- polar o-phase (Pca21) HfO2 (111) layer between two grounded Pd (111) contacts, 6 cation layers thick, fcc Pd strained to match the film, abrupt interfaces, single domain, polarization referenced to cubic fluorite: RPBE on r²SCAN+rVV10 geometries (remark: the same calculation in HSE06 missed its lab check) electron barrier Φe at the interface with negative bound polarization charge 2.47 eV, electron barrier height for polarization directed toward the interface 2.31 eV, hole barrier height for polarization directed away from the interface 2.06 eV, Schottky barrier for holes ΦBp (P toward the contact) 2.22 eV
- indium gallium oxide (amorphous, 1 In per 5 Ga), O atom (of a hydroxyl; neighbours Ga at 1.86 Å (which has 5 O), In at 2.26 Å (6 O); H at 0.982 Å; 0.98 Å from the defect) at interstitial H (charge +1; as a hydroxyl; nearest metals Ga at 2.3 Å, Ga at 2.5 Å, Ga at 2.7 Å, In at 2.9 Å and In at 3.1 Å), convolved with a 1 eV broadening function, energies calibrated on the observed peak of ZnO: r²SCAN with half a core hole (remark: such values missed their lab check; a learned potential made the glass) O K-edge XANES onset energy at σ = 0.25 Mb 533.70 eV, intensity-weighted mean energy of the O K-edge absorption (528–548 eV) 540.44 eV, O K-edge absorption peak energy (single peak) 540.8 eV